r2SCAN+rVV10 run on AcH2 in Fm-3m, (111)-oriented surface, 10.1 Å thick layer (remark: doubtful: it includes the strain energy of another functional's geometry) finished: specific surface energy = 0.7 J/m2
PW91 run on awaruite (Ni3Fe), (111)-oriented surface, 4.0 Å thick layer (remark: doubtful: it includes the strain energy of another functional's geometry) finished: specific surface energy = 2.0 J/m2
DFT-PBE run on corundum-type In2O3 in R-3c, (0001) surface, 12.3 Å film finished: specific surface energy = 1.0 J/m2
DFT-r2SCAN run on D019 Zr3Al, (0001)-oriented surface, 7.5 Å thick layer finished: specific surface energy = 1.8 J/m2
revPBE run on Ga2AlAsSb2 in Imm2, (010)-oriented surface, 8.5 Å thick layer finished: specific surface energy = 0.4 J/m2
WC run on rock-salt CdO, (110)-oriented surface, 10.0 Å thick layer finished: specific surface energy = 1.3 J/m2; vs lab value: CdO (Fm-3m): mean surface energy 0.5 J/m² (rough surface enthalpy from heat of dissolution of powder, heat of solution calorimetry)
vdW-DF-cx run on InGaAsSb in P3m1, (11-20)-oriented surface, 4.3 Å thick layer (remark: doubtful: it includes the strain energy of another functional's geometry) finished: specific surface energy = 0.5 J/m2
DFT-PBE run on Ni2GeSi in Pmc21, (010)-oriented surface, 11.5 Å thick layer finished: specific surface energy = 1.9 J/m2